Q: What does hybrid DFT (HSE06) give for AgMgInSe3 [P-4]?
A: The calculated bandgap energy is 1.61 eV.